compound & symmetry & system & theory & remark & result \\
\hline
Ru5Si3 & Pbam & r2SCAN structure, axes c < a < b & LAK + Boltzmann transport with a constant mean free path & not checked against measurements & orbital MR (B ⊥ I, Bλ = 100 T nm, three-axis average) 2.1 %; orbital MR (B ⊥ I, Bλ = 1000 T nm, three-axis average) 40 %; orbital contribution to the longitudinal magnetoresistance at Bλ = 100 T nm, averaged over x, y and z 0.75 %; orbital contribution to the longitudinal magnetoresistance at Bλ = 1000 T nm, averaged over x, y and z 15 % \\
pseudomorphic Rh on Au(111) & - & - & r2SCAN+rVV10 & this method missed its lab check on wetting & ΔE per atom for adding monolayer 1 from unstrained bulk metal (< 0 for wetting) 1.06 eV; energy cost per atom of growing monolayer 2 from strain-free bulk metal -0.03 eV; energy cost per atom of growing monolayer 3 from strain-free bulk metal 0.19 eV; surface energy change Δγ at 1 ML, with the film metal referenced to its bulk 2.34 J/m2; average energy per atom to desorb the whole first monolayer as free atoms 4.73 eV; energy per atom to bury the first monolayer beneath the top substrate layer -0.50 eV \\
gaseous RhCl(PF3)2 & - & name: chlorobis(trifluorophosphine)rhodium & ωB97M-V//ωB97X-D3(BJ) & - & rhodium 4d content of the orbital containing the added electron in the relaxed negative ion 46 %; phosphorus 3s content of the orbital containing the added electron in the relaxed negative ion 19 %; phosphorus 3p content of the orbital containing the added electron in the relaxed negative ion 12 %; chlorine 3p content of the orbital containing the added electron in the relaxed negative ion 10 %; fluorine 2p content of the orbital containing the added electron in the relaxed negative ion 7 %; weight of the relaxed anion's excess-electron orbital outside the span of the occupied free-atom shells 5 % \\
Ge–H bond-breaking reaction between the OH⁻ anion and the Ge model cluster GeH(GeH₃)₂-H with water as solvent & - & explicit solvation by 2 further H2O, 1 mol dm⁻³ etchant, by an associative mechanism & r2SCAN-D4/SMD//B3LYP-D4 & this method missed its lab check; no saddle was found, so a constrained structure stands in for it & relative free energy of TS2 at 25 °C (Ge-H cleavage, separated reactants taken as zero) 111.3 kJ mol⁻¹ \\
pristine Cu(111) & - & reaction [C5H4N]* + Hf(MeCp)2Me(OMe) → Me* + [C5H4N]Hf(MeCp)2(OMe)* (Hf(MeCp)2Me(OMe) = methoxo(methyl)bis(methylcyclopentadienyl)hafnium) at a full inhibitor layer of pyridine (bound by pyridine → C5H4N* + ½ H2; 4.7 per nm²), 10 Pa gas pressure, 1.48 nm² cell & transition-state theory on rev-vdW-DF2//r2SCAN+rVV10 & not checked against measurements; from a constrained structure, not a true saddle; with estimated vibrations & activation energy for reaction out of the adsorbed state from the Arrhenius equation at 250 °C 5.74 eV; log10 of the rate constant from the adsorbed state in s⁻¹ at 250 °C -43.7; log10 of the reaction probability per surface collision at 250 °C -57.7 \\
hydrogen-covered 2×1 germanium (001) surface & - & band of the bend of H bonded to two Ge (mixed with the bend of GeH bonded to two Ge; the lower in wavenumber of 2 such; one mode per cell) at the reacting site after the step H* + H* → H2(g) (with both atoms from the first of two neighbouring top atoms that aren't dimerised (GeH-H and GeH-H); each site atom also has an outer H), A_cell = 2.6 nm² & r2SCAN+rVV10 & not checked against measurements; this method's intensities are noisy on Si and Ge, and weak ones by twofold or more; the product may have lower forms & integrated IR absorption intensity per cell, polarised along the surface normal 0.1 km/mol \\
perovskite SrTiO₃ supercell of 8 formula units with 1 Sr replaced by Ti and another 1 Sr removed & - & stress-free P1 cell, most stable ordering found, pseudocubic frame with a ≤ b ≤ c, single-domain state at 0 K, strain held fixed & r2SCAN+rVV10 with PBEsol's Born charges and ε∞ & this method missed its lab check; functionals give different space groups; the cell is polar, so this may be a frozen ferroelectric's response; omits the quantum motion that keeps real SrTiO3 non-polar & lowest eigenvalue of ε(0) 24.7; middle principal value of the diagonalised static permittivity tensor 56.7; highest principal value of the static permittivity tensor 96.8 \\
monoclinic hafnium dioxide & - & point defect Ca_Hf, net charge -2 e & DFT-r2SCAN & such values missed their lab check, which had only other elements; the frozen core may make Hf's shifts 10 to 20% too large & Hf 4f EB(defective) − EB(pristine) in the initial-state picture for an atom 3.3 Å from the defect centre -0.59 eV; initial-state Hf 4f core-level binding energy shift relative to the pristine crystal, averaged over 2 atoms at 3.4 Å from the defect center (lower value of 2 inequivalent site types at that distance) -0.54 eV; average initial-state Hf 4f core-level shift (CLS, binding-energy scale) from pristine bulk for 3 atoms in the shell 3.4 Å from the defect center, higher in value of the shell's 2 environments -0.42 eV; Hf 4f EB(defective) − EB(pristine) in the initial-state picture for an atom 3.5 Å from the defect centre -0.42 eV \\
rutile stannic oxide & - & N_O-V_O, charge +1, atom: O with 3 Sn at 2.04 to 2.10 Å, 2.8 Å from the defect & r2SCAN ΔSCF & such values missed their lab check & O 1s core-level shift relative to the perfect crystal 0.60 eV; O 1s initial-state CLS vs. defect-free bulk 0.73 eV; core-hole screening component of the oxygen 1s XPS chemical shift vs. the defect-free crystal -0.13 eV \\
Ba₃Li₄Sb₄ & No. 71 & r²SCAN geometry, a < b < c setting & DFT-r2SCAN & without dispersion, so weakly bound layers or chains may lie too far apart; its Fermi surface is small, so slight doping could change this greatly; it has a gap, or nearly one, in some functional, so may be no metal & average Fermi velocity 2.76 ×10⁵ m/s \\
dissociative ionization of gas-phase ZrHCl₃ by electron impact to give ZrHCl₂⁺ + Cl + 2e⁻ & - & - & B2GP-PLYP-D3(BJ)//ωB97X-D3(BJ) & not checked against measurements & thermochemical threshold at 0 K 12.75 eV \\
the reaction Al(EtCp)Cl2* → Al(EtCp)Cl* + Cl* on Al/Ni-terminated NiAl(110) & - & - & rev-vdW-DF2 & this method missed its lab check & transition-state energy relative to the adsorbed reactant 0.23 eV; transition-state energy referenced to the vapor-phase reactant -1.50 eV \\
TaN (tantalum mononitride) & No. 187 & migration of the boron interstitial, at rest B takes a site of N and pushes that atom out, in the slowest direction, along [001] & RPBE + harmonic transition-state theory on rescaled r2SCAN geometries and vibrations & not checked against measurements; the path seems to pass a lower site, so the real barrier is higher; most of the impurity would be trapped at vacancies, so a measured diffusivity would be lower; reaching this path from the most stable site may cost more & log10 of the diffusion coefficient in m²/s at 100 °C -45.3; log10 of the diffusion coefficient in m²/s at 400 °C -28.1; log10 of the diffusion coefficient in m²/s at 800 °C -20.1; activation energy for diffusion from the Arrhenius slope at 400 °C 2.87 eV; log₁₀[D₀/(m² s⁻¹)] at 400 °C -6.6 \\
a-Si₃N₄ with 4.3 NH₂/nm² and 4.3 NH/nm² & - & reaction NH2* + OctPO3H2 → C8H18O3P* + NH3 (OctPO3H2 = octylphosphonic acid), 10 Pa gas pressure, 2.33 nm² cell & transition-state theory on rev-vdW-DF2//r2SCAN+rVV10 & this method missed its lab check on sticking probabilities; its edge-sharing tetrahedra may be unusually reactive; one patch of a glass that a learned potential made; the slab has a lower form; with estimated vibrations & activation energy for reaction out of the adsorbed state from the Arrhenius equation at 250 °C 0.69 eV; log10 of the rate constant from the adsorbed state in s⁻¹ at 250 °C 7.2; log10 of the reaction probability per surface collision at 250 °C 0.0 \\
Al₃Zr (zirconium trialuminide) & No. 139 & point defect Cᵢ, D0_23 structure & DFT-r2SCAN & - & ΔV_rel, 200-site supercell 8.0 Å^3; nearest defect atom–Al distance 2.02 Å; Q_Bader(C), defect atom -3.29 e \\
rutile-phase TiO₂ with 1 substitutional Ge on the Ti sublattice per 8-formula-unit supercell & - & (101) epi layer, fully strained to MoO₂, sp. gr. P1, a, b, c directions of the ideal rutile cell & r2SCAN+rVV10 & not checked against measurements & cell parameter a 4.630 Å; length of lattice vector b 4.848 Å; length of lattice vector c 2.912 Å; cell volume per formula unit 32.65 Å^3; max(abs(α − 90°), abs(β − 90°), abs(γ − 90°)) 2.8 ° \\